DFT results

With HSE06, we obtain for a nearest-neighbor Al$_{\mathrm{Si}}$–O$_{\mathrm{C}}$ pair in 4H-silicon carbide (P6$_3$mc, No. 186) (4H polytype, charge 0, spin 1/2, on the hexagonal site of C and the quasi-cubic site of Si, about C1 symmetry, nucleus: Si with 4 C at 1.87 to 1.89 Å, 2.9 Å from the atom with the most spin, the highest in isotropic coupling's size of 3 such) a N↑ − N↓ in the atom's Voronoi cell of 0.029 electrons, a PAW-sphere s spin population of the atom of 0.004 electrons, a net p-electron spin within the atom's projector augmented-wave sphere of 0.004 electrons and an integrated d spin density inside the atomic PAW sphere of 0.007 electrons.
With DD-PBE0 on HSE06 geometries, we obtain for a nearest-neighbor Nb$_{\mathrm{Hf}}$–S$_{\mathrm{O}}$ pair in monoclinic hafnium oxide (P2$_1$/c, No. 14) (charge 0, spin 1/2, on the O site with 3 Hf at a mean 2.08 Å, about C1 symmetry, nucleus: Hf with 7 O at 2.04 to 2.25 Å, 3.35 Å from the atom with the most spin) a N↑ − N↓ in the atom's Voronoi cell of 0.005 electrons.